DFT results

Calculations on O6SrTa2 in P4/mmm with r2SCAN yield a lattice parameter a of 3.932 angstrom and a c of 7.968 angstrom.
Calculations on Hf_Ta in C5NbSi3Ta in P3m1 (sublattice concentration 1/4) with r2SCAN yield a lattice parameter a of 3.197 angstrom, a c of 13.54 angstrom, an average distance from the impurity site to the 4 nearest atoms of 2.111 angstrom and a ΔV/V (per-atom volumes) of 0.579 %.
Calculations on P substituting for N in Hf2InN in R-3m (1 in 7) with r2SCAN yield a lattice parameter a of 3.271 angstrom, a c of 22.41 angstrom, an average distance from the impurity site to the 6 nearest atoms of 2.427 angstrom and a ΔV/V (per-atom volumes) of 3.286 %.
Calculations on KNOF2 in Pnma with r2SCAN yield a lattice parameter a of 6.901 angstrom, a length of lattice vector b of 6.244 angstrom, a c of 7.194 angstrom, a density ρ of 2.295 g/cm³, a mean nearest-neighbor separation of 1.750 angstrom and a minimum nearest-neighbour distance of 1.129 angstrom.
As measured, HgS (P3221) has a = 4.148, c = 9.496 Å (cinnabar). Calculations on alpha-HgS with r2SCAN+rVV10 yield a lattice parameter a of 4.160 angstrom and a c of 9.535 angstrom.
Calculations on Pd_Rh in Pt2Rh in I4/mmm (sublattice concentration 1/9) with PBEsol yield a lattice parameter a of 2.737 angstrom, a c of 11.66 angstrom, an average distance from the impurity site to the 12 nearest atoms of 2.732 angstrom and a ΔV/V (per-atom volumes) of 0.241 %.
Calculations on La_Ba in BaCuSn in P4/nmm (sublattice concentration 1/8) with r2SCAN yield a lattice parameter a of 4.731 angstrom, a c of 7.624 angstrom, an average distance from the impurity site to the 10 nearest atoms of 3.358 angstrom and a ΔV/V (per-atom volumes) of -1.618 %.
With r2SCAN, we obtain for Bi_Sb in Al2SbZr5 in Fmmm (sublattice concentration 1/4) a lattice parameter a of 10.40 angstrom, a length of lattice vector b of 10.40 angstrom, a c of 12.61 angstrom, an average distance from the impurity site to the 10 nearest atoms of 3.083 angstrom and a ΔV/V (per-atom volumes) of 0.517 %.
With r2SCAN, we obtain for CaFe2LaO6 in R32 a lattice parameter a of 5.457 angstrom and a c of 13.18 angstrom.
With r2SCAN, we obtain for Se_Te (site 1 of 2) in PSnTe2Y4 in P2/m (sublattice concentration 1/8) a lattice parameter a of 7.397 angstrom, a length of lattice vector b of 4.257 angstrom, a c of 7.484 angstrom, an average distance from the impurity site to the 6 nearest atoms of 3.108 angstrom and a ΔV/V (per-atom volumes) of -1.008 %.
Calculations on Mn substituting for B in cubic BAs in F-43m (1 in 27) with r2SCAN yield a lattice parameter a of 4.820 angstrom, an average distance from the impurity site to the 4 nearest atoms of 2.297 angstrom and a ΔV/V (per-atom volumes) of 2.264 %.
With r2SCAN, we obtain for Cr2Si3Ti3 in P63/mcm a lattice parameter a of 7.209 angstrom and a c of 4.803 angstrom.
With HSE06, we obtain for B substituting for Ge (site 1 of 2) in GeS2 in Fdd2 (1 in 12) a lattice parameter a of 10.75 angstrom, a length of lattice vector b of 22.39 angstrom, a c of 8.512 angstrom, an average distance from the impurity site to the 4 nearest atoms of 1.919 angstrom and a ΔV/V (per-atom volumes) of -1.373 %.
Calculations on Cd_Ag in AgAu3Sn3 in R-3 (sublattice concentration 1/4) with r2SCAN yield a lattice parameter a of 8.116 angstrom, a c of 17.53 angstrom, an average distance from the impurity site to the 12 nearest atoms of 3.117 angstrom and a ΔV/V (per-atom volumes) of 0.776 %.
With r2SCAN, we obtain for YGaAl2 in P4/mmm a lattice parameter a of 4.225 angstrom and a c of 4.261 angstrom.
Calculations on Br3Hg2Te in P21/c with r2SCAN+D3(BJ) yield a lattice parameter a of 7.553 angstrom, a length of lattice vector b of 10.03 angstrom and a c of 11.63 angstrom.
With PBEsol, we obtain for SnSi11 in Pm a lattice parameter a of 6.762 angstrom, a length of lattice vector b of 3.907 angstrom and a c of 9.566 angstrom.
Calculations on Cd_Sb in LaSbSn2 in P4/mmm (sublattice concentration 1/8) with r2SCAN yield a lattice parameter a of 4.719 angstrom, a c of 5.001 angstrom, an average distance from the impurity site to the 12 nearest atoms of 3.382 angstrom and a ΔV/V (per-atom volumes) of -0.570 %.
Calculations on Ge_Ga in GaIn5Mg4 in P4/mmm (sublattice concentration 1/4) with r2SCAN (remark: doubtful: the k-mesh, or the interpolation on it, may be too coarse) yield a lattice parameter a of 3.262 angstrom, a c of 21.26 angstrom, an average distance from the impurity site to the 12 nearest atoms of 3.150 angstrom and a ΔV/V (per-atom volumes) of 0.196 %.
With PBEsol, we obtain for Al3Cr in P63/mmc a lattice parameter a of 5.413 angstrom, a c of 4.537 angstrom, a density ρ of 3.835 g/cm³, a mean nearest-neighbor separation of 2.673 angstrom and a minimum nearest-neighbour distance of 2.662 angstrom.
Calculations on Ir_Co (site 2 of 2) in Al4Co3Fe in P4/mmm (sublattice concentration 1/12) with PBEsol yield a lattice parameter a of 2.838 angstrom, a c of 11.38 angstrom, an average distance from the impurity site to the 8 nearest atoms of 2.516 angstrom and a ΔV/V (per-atom volumes) of 1.383 %.
Calculations on Si substituting for P (site 1 of 6) in In2GaP3 in Cm (8.33% Si) with r2SCAN yield a lattice parameter a of 15.15 angstrom, a length of lattice vector b of 4.040 angstrom, a c of 9.781 angstrom, an average distance from the impurity site to the 4 nearest atoms of 2.473 angstrom and a ΔV/V (per-atom volumes) of 0.568 %.
Calculations on As substituting for Sb in EuMg2Sb2 in P-3m1 (8.33% As) with PBEsol yield a lattice parameter a of 4.644 angstrom, a c of 7.473 angstrom, an average distance from the impurity site to the 7 nearest atoms of 2.918 angstrom and a ΔV/V (per-atom volumes) of -1.468 %.
Calculations on RbCaBrI2 in P21/m with HSE06 yield a lattice parameter a of 9.517 angstrom, a length of lattice vector b of 4.710 angstrom and a c of 9.877 angstrom.